With r2SCAN+rVV10, we obtain for the band of the Zn-O stretch of O bonded to Hf and Zn (the higher in wavenumber of 2 such; one mode per cell) at the reacting site after the step Hf-O-H* + ZnEt2 → Hf-O-ZnEt* + C2H6 (earlier: HfCl4 binds at O-H and loses Cl as HCl, then H2O replaces the grafted group's Cl with OH, releasing HCl (three times)) on (101) surface of α-cristobalite SiO$_2$ with 4.9 Q³ silanols/nm² (supercell cross-section 1.6 nm²) (remark: such values missed their lab check in r2SCAN+rVV10; the product may have lower forms; less sure, as it couples to atoms that were held) an ω$_{harm}$ of 610 cm⁻¹ and a harmonic frequency ω of the deuterated analog (D for H) of 583 cm⁻¹. With DFT (PBEsol), we obtain for the band of the symmetric C-H stretch of CH3 bonded to C (2 modes per cell) at the reacting site after the step SiH3(NiPr2) → SiH3* + NiPr2* on bare Mo(110) surface (supercell cross-section 1.1 nm²) (remark: such values missed their lab check in r2SCAN+rVV10; the product may have lower forms) an intensity-weighted average harmonic wavenumber of 2943 cm⁻¹. With r2SCAN+rVV10, we obtain for the band of the bend of NH bonded to two Si (mixed with the antisymmetric Si-N stretch of NH bonded to two Si; the 2nd highest in wavenumber of 3 such; one mode per cell) at the reacting site after the step N-H* + HfI4 → N-HfI3* + HI on β-Si3N4(0001) with 6.0 NH2 and 6.0 NH per nm² (1.5 nm² cell) (remark: such values missed their lab check in r2SCAN+rVV10; the product may have lower forms) an ω$_{harm}$ of 1166 cm⁻¹ and a harmonic frequency ω of the deuterated analog (D for H) of 1050 cm⁻¹. With r2SCAN+rVV10, we obtain for the band of the bend of OH bonded to Ga and In (the 2nd highest in wavenumber of 3 such; one mode per cell) at the reacting site before the step O-H* + O-AlMe2* → (O)2AlMe* + CH4 (earlier: AlMe3 monomer binds at O-H and loses Me as CH4) on amorphous InGaZnO4 with 6.9 OH per nm² (1.2 nm² cell) (remark: such values missed their lab check in r2SCAN+rVV10; one small patch, and a learned potential made the glass; noisy force constants) an ω$_{harm}$ of 822 cm⁻¹ and a harmonic frequency ω of the deuterated analog (D for H) of 656 cm⁻¹. Calculations on the band of the wag of NH2 bonded to Ga and Hf (one mode per cell) at the reacting site after the step N-H* + HfCl4 → N-HfCl3* + HCl on GaN(10$\bar{1}$0) fully covered with Ga–NH$_2$ and N–H groups (one adsorbate per top-layer Ga or N) (supercell cross-section 1.0 nm²) with DFT (PBEsol) (remark: the product may have lower forms) yield an ω$_{harm}$ of 870 cm⁻¹. Calculations on the band of the Si-B stretch of BH bonded to B and Si (mixed with the motion of the slab's own bonds; one mode per cell) at the reacting site after the step Si-H* + B2H6 → Si-B2H5* + H2 on hydrogen-terminated silicon (100)-(2×1) with one hydrogen atom at each end of every dimer (supercell cross-section 1.2 nm²) with r2SCAN+rVV10 (remark: the product may have lower forms) yield an ω$_{harm}$ of 608 cm⁻¹ and a harmonic frequency ω of the deuterated analog (D for H) of 551 cm⁻¹.